RPBE//rev-vdW-DF2 run on adsorption layer of CH3CH(CH3)O on the (210) facet of TiSi (silicon termination, cell edges b < c < a), surface cell area 0.97 nm² (remark: not checked against measurements; the surface itself rearranges) finished: average formation energy ΔE_form per adsorbed species at 6.2 adsorbates/nm², with gaseous CH4, H2O and H2 as references = 3.23 eV